According to r²SCAN, an In atom (neighbours O at 2.06, 2.09, 2.18, 2.20 and 2.23 Å; nearest metal Zn at 2.95 Å; 6.76 Å from the defect) at an O vacancy holding one H (charge 0; as H on metal; the missing O was bonded to 1 In, 1 Ga and 1 Zn; nearest metals In at 1.7 Å, Zn at 2.2 Å, Zn at 3.2 Å, In at 3.4 Å and Ga at 3.4 Å) in low-density a-InGaZnO4 model with ρ = 4.75 g·cm⁻³ (remark: not checked against measurements; a learned potential made the glass; this method's Ga and In couplings were 30 to 70% too small in two measured radicals; the isotropic part lacks core polarization; this form is never the stable one in HSE06) has a ¹¹⁵In hyperfine tensor average (Axx + Ayy + Azz)/3 of 33.8 MHz, a smallest-magnitude eigenvalue of the In-115 hyperfine matrix of 33.6 MHz, a principal value of A(¹¹⁵In) with the second-largest magnitude of 33.6 MHz and a strongest principal hyperfine coupling to the indium-115 nucleus of 34.0 MHz.